Computed values

crystal  system  theory  remark  out-of-plane electric field in the film (negative when opposite to the polarization) [MV/cm]
(111)-oriented polar orthorhombic Hf0.5Zr0.5O2 (space group Pca2_1) between short-circuited (0001)-oriented ruthenium electrodes  6 cation planes thick, ordered alloy, hcp Ru strained to fit the film, abrupt single-domain model, polarization counted from cubic fluorite, with Zn in place of all the outermost cations and 1 O removed for each outermost cation at its top interface, polarized away from the top interface  r2SCAN+rVV10  not checked against measurements  -6.8
a shorted capacitor of polar (Pca21) Hf0.5Zr0.5O2 (111) between Pt(111) electrodes  6 cation planes thick, ordered alloy, fcc Pt strained to fit the film, abrupt single-domain model, polarization counted from cubic fluorite, with 1/2 O removed and 1/2 N added for each outermost cation at its top interface, polarized away from the top interface  PBEsol on r2SCAN+rVV10 geometries  not checked against measurements  1.5
(001)-oriented polar orthorhombic HfO2 (space group Pca2_1) between short-circuited (110)-oriented molybdenum electrodes  8 cation planes, bcc Mo electrodes strained to the film, abrupt interfaces, single domain, P relative to cubic fluorite, top interface with 1/2 O removed and 1/2 N added per outermost cation, P pointing toward the top interface  PBEsol on r2SCAN+rVV10 geometries  not checked against measurements  -1.3
zero-bias junction of FE Hf0.5Zr0.5O2(001) (Pca2_1) with Ta-terminated TaN(111) on both sides  single-domain ordered alloy with 8 cation layers, abrupt contacts to rock-salt TaN strained to the film's lattice, zero of polarization at cubic fluorite, polarized away from the top contact, where 1/2 O is added per outermost cation  LDA on r2SCAN+rVV10 geometries  not checked against measurements; an electrode reconstructed  5.6
(001)-oriented polar orthorhombic Hf0.5Zr0.5O2 (space group Pca2_1) between short-circuited (110)-oriented molybdenum electrodes  film of 8 cation layers, cation-ordered alloy, lattice-matched bcc Mo, sharp interfaces and one domain, cubic fluorite as the P = 0 reference, first metal plane of the top electrode made of W, P down, away from the top interface  TASK on r2SCAN+rVV10 geometries  not checked against measurements  0.4
zero-bias junction of FE Hf0.5Zr0.5O2(001) (Pca2_1) with Ti-terminated TiN(111) on both sides  8 cation layers, ordered alloy, rock-salt TiN strained to match the film, abrupt interfaces, single domain, polarization referenced to cubic fluorite  PBEsol on r2SCAN+rVV10 geometries  not checked against measurements; the film became distorted at an interface  -2.7
(001)-oriented polar orthorhombic ZrO2 (space group Pca2_1) between short-circuited (110)-oriented tungsten electrodes  8 cation planes thick, bcc W strained to fit the film, abrupt single-domain model, polarization counted from cubic fluorite, with 1/2 N added for each outermost cation at its top interface, polarized away from the top interface  TASK on r2SCAN+rVV10 geometries  not checked against measurements  2.3
Mo(110)/w-Al0.67Sc0.33N(0001)/Mo(110) capacitor in short circuit  8 cation planes thick, ordered alloy with zigzag chains of the rarer cation, bcc Mo strained to fit the film, abrupt single-domain model, with 1/3 H added for each outermost cation at its top interface, polarized toward the top interface  r2SCAN+rVV10  not checked against measurements  1.7
shorted Hf0.5Zr0.5O2-based FeCAP (Pca21 phase, (111) orientation) with Rh(111) electrodes  6 cation planes thick, ordered alloy, fcc Rh strained to fit the film, abrupt single-domain model, polarization counted from cubic fluorite, with 1/2 O added and 1/2 H added for each outermost cation at its top interface, polarized away from the top interface  PBEsol on r2SCAN+rVV10 geometries  not checked against measurements  -0.5